Computed values

With r2SCAN meta-GGA, we obtain for ZnLiBO$_{3}$ (space group Cc) a mean atomic volume of 10.1 Å3/atom.
In the lab, BaMg(CO3)2 (norsethite, R32) shows a density of 3.838 g/cm³ (powder, X-ray density). With r2SCAN meta-GGA, we obtain for norsethite barium magnesium carbonate (space group R$\bar{3}$c) (spin-unpolarized) a volumetric mass density of 3.83 g/cm3 and a cohesive energy per atom of 5.93 eV atom⁻¹.
Calculations on Ga$_{3}$Pd$_{5}$ (space group Pbam) with DFT (PBE) yield a shear elastic modulus of 37 GPa and a Young modulus of 101 GPa.
With HSE06 hybrid DFT, we obtain for PuBa$_{2}$PoO$_{6}$ (space group C2/m) a calculated band gap E$_{g}$ of 2.89 eV.
With r2SCAN meta-GGA, we obtain for LuRbF$_{4}$ (space group P4/mmm) a calculated direct band gap of 6.52 eV.
With r2SCAN meta-GGA, we obtain for In$_{4}$AgIr (space group I4/mcm) a volumetric mass density of 9.91 g/cm3, a formation energy ΔE$_{cp}$ relative to the most competing phases of 51 meV/atom, a cohesive energy per atom of 3.41 eV atom⁻¹ and a D(E$_{F}$) of 0.49 per eV per atom.
With r2SCAN+rVV10, we obtain for NbCl$_{2}$F$_{2}$ (space group Immm) a volumetric mass density of 3.54 g/cm3, a formation energy ΔE$_{cp}$ relative to the most competing phases of -8 meV/atom and a cohesive energy per atom of 4.70 eV atom⁻¹.
Calculations on Ta$_{2}$Nd$_{3}$N$_{6}$ (space group I4/mmm) with r2SCAN meta-GGA yield a volumetric mass density of 9.05 g/cm3 and a D(E$_{F}$) of 0.13 per eV per atom.
Calculations on NbIrSr$_{2}$O$_{6}$ (space group C2/m) with HSE06 hybrid DFT yield a calculated band gap E$_{g}$ of 2.73 eV.
With r2SCAN meta-GGA, we obtain for TiNa$_{6}$I$_{8}$ (space group Fm$\bar{3}$m) (remark: the magnetic order is undecided) a net spin moment of 0.13 Bohr magnetons per atom.
With r2SCAN+rVV10, we obtain for Cs$_{3}$SbS$_{2}$F$_{4}$ (space group Pc) a volumetric mass density of 4.17 g/cm3, a formation energy ΔE$_{cp}$ relative to the most competing phases of 47 meV/atom and a cohesive energy per atom of 3.67 eV atom⁻¹.
Calculations on cubic perovskite barium zirconate with an optimally tuned hybrid (PBE-based) yield an optimally tuned short-range exact-exchange fraction of 24.0 % and a WF spread Ω for the orbital used to tune the hybrid of 1.68 Å².